Calculated properties

crystal, case, method, remark, Ga 2p3/2 core-level shift with respect to the substrate line [eV]
"InGaZnO₄ (amorphous, 6.9 surface OH per nm²)", "surface Ga atom (bonded to 3 O, and to N of the adsorbate; 1.1 Å below the adsorbate-free surface's top heavy atom) beside reacted SiH2(NEt2)2 (turned into C8H23N2Si (with H from the slab, on Ga and O)), θ = 0.43 nm⁻²", PBEsol ΔSCF on r2SCAN+rVV10 geometries, "its lab check passed, but had no case like this; one small patch, and a learned potential made the glass; the surface is metastable, as it has a lower form; other products may be lower", 0.46